Simulation summary

CaCu<sub>2</sub>S<sub>2</sub> (P-3m1) by derived from r2SCAN and from AFQMC on cohesion (with the RPA's size correction) → volume-normalised AFQMC cohesive energy 0.2388 eV/Å³
Si(CN2)2 (Pn-3m) by derived from r2SCAN and from AFQMC on cohesion (with the RPA's size correction) → volume-normalised AFQMC cohesive energy 0.2727 eV/Å³
wurtzite-derived Zn<sub>2</sub>PN<sub>3</sub> by derived from r2SCAN and from AFQMC on cohesion (with the RPA's size correction) → volume-normalised AFQMC cohesive energy 0.3853 eV/Å³
CaMg<sub>2</sub>As<sub>2</sub> (P-3m1) by derived from r2SCAN and from AFQMC on cohesion (with the RPA's size correction) → volume-normalised AFQMC cohesive energy 0.1407 eV/Å³
Ruddlesden-Popper Sr<sub>2</sub>TiO<sub>4</sub> by derived from r2SCAN and from AFQMC on cohesion (with the RPA's size correction) → volume-normalised AFQMC cohesive energy 0.4408 eV/Å³
orthorhombic AlLiSe2 (Pna2_1, no. 33) by derived from r2SCAN and from AFQMC on cohesion (with the RPA's size correction) → volume-normalised AFQMC cohesive energy 0.1681 eV/Å³